{"compound": "Ba2Sr3Ga5Sn", "space_group": "P-6m2", "method": "r²SCAN", "Im ε_inter at ħω = 3 eV": 13, "Im ε_inter at ħω = 5 eV": 5.3}
{"compound": "C₃N₂Ti₈", "space_group": "No. 12", "method": "r²SCAN", "Im ε_inter at ħω = 3 eV": 12, "Im ε_inter at ħω = 5 eV": 9.2}
{"compound": "Zr₃Cu₄Ge₄ (zirconium copper germanide)", "space_group": "No. 71", "method": "r²SCAN", "Im ε_inter at ħω = 0.5 eV": 44, "Im ε_inter at ħω = 0.75 eV": 25, "Im ε_inter at ħω = 1 eV": 26, "Im ε_inter at ħω = 1.25 eV": 19, "Im ε_inter at ħω = 1.5 eV": 17, "Im ε_inter at ħω = 2 eV": 20}
{"compound": "ordered Mg₀.₅Zn₀.₅Rh", "space_group": "No. 225", "method": "r²SCAN", "Im ε_inter at ħω = 3 eV": 11, "Im ε_inter at ħω = 5 eV": 7.0}
{"compound": "Sb₅Se₈", "space_group": "No. 216", "method": "r2SCAN+rVV10", "Im ε_inter at ħω = 0.5 eV": 0.28, "Im ε_inter at ħω = 0.75 eV": 10, "Im ε_inter at ħω = 1 eV": 5.7, "Im ε_inter at ħω = 1.25 eV": 4.0, "Im ε_inter at ħω = 1.5 eV": 12, "Im ε_inter at ħω = 2 eV": 7.7}
{"compound": "intermetallic Y₂Cu₃Zn₄Al", "space_group": "No. 115", "method": "r²SCAN", "Im ε_inter at ħω = 0.5 eV": 107, "Im ε_inter at ħω = 0.75 eV": 50, "Im ε_inter at ħω = 1 eV": 29, "Im ε_inter at ħω = 1.25 eV": 20, "Im ε_inter at ħω = 1.5 eV": 11, "Im ε_inter at ħω = 2 eV": 7.0}
{"compound": "intermetallic La₃Zr", "space_group": "No. 139", "method": "r²SCAN", "Im ε_inter at ħω = 3 eV": 11, "Im ε_inter at ħω = 5 eV": 3.9}
{"compound": "intermetallic Ti₂V₂Ru", "space_group": "No. 139", "method": "r²SCAN", "Im ε_inter at ħω = 3 eV": 20, "Im ε_inter at ħω = 5 eV": 10}